Crystal; Symmetry; Method; Mean atomic volume [Å³/atom]
tetragonal In₂AuNi₂; #127; PET-OMat-S (machine-learned potential); 16.5